PBEsol (partly with r2SCAN force constants) + T-matrix and Boltzmann transport run on 4H-silicon carbide, palladium-for-carbon substitution, 4H polytype, hexagonal C site, neutral charge state, orientationally averaged (remark: the same calculation in r2SCAN missed its lab check; from a small supercell, whose images affect the defect strongly) finished: defect concentration for a 10% reduction in lattice thermal conductivity at room temperature = 1e+18 cm^-3, defect concentration for a 50% reduction in lattice thermal conductivity at room temperature = 2.6e+19 cm^-3